formula  space group  system  functional  surface energy per unit area [J m-2]
Th2NiC  Cmcm, orthorhombic  (111)-oriented surface, no spin  r2SCAN  1.07